First-principles data

Pb₃SiCl₂ in C2/m
functional: hybrid DFT (HSE06)
atomic volume: 31.1 Å3/atom